First-principles data

compound  symmetry  case  functional  calculated band gap [eV]  lab value
SiO2 (silicon(IV) oxide)  #141  -  HSE06 hybrid DFT  8.36  SiO2 (amorphous, fused silica): band gap = 9.0 eV (298 K)
ε-molybdic anhydride  -  biaxial ε∥ = +4.5%, (001) plane  HISS  4.49  unstrained MoO3 (α): band gap = 3.0 eV (approximate, reported values vary from 2.7 to 3.2 eV)
Au3KRb2Sb2  #166  at 2 GPa  DD-r2SCANH+SOC  1.65  -
ordered Ga0.2Al0.8P0.4As0.6  #119  uniaxial strain ε = -0.75% along [110]  HSE06 hybrid DFT  2.07  -
AlIn2Lu  #123  -  optB88-vdW  0.00  -
ordered Ba0.25Ca0.75Ge2  #155  uniaxial strain ε = -1.5% along [0001]  r2SCAN meta-GGA  0.00  -
PbZnK2O4  #10  -  HISS+SOC  3.58  -
3R-NbS2  R3m  -1% biaxial strain in the (0001) plane  r2SCAN meta-GGA  0.00  unstrained NbS2 (2H, P63/mmc): band gap = 0 eV (a metal, no gap)
Hg3SSe2  #36  -  optPBE-vdW  0.00  -
CaTeF6  #12  -  HSE06 hybrid DFT  5.75  -
La2GeMoO8  #82  -  LC-ωPBE  9.84  -
NaMgCuF6  P312  -  SCAN  2.29  -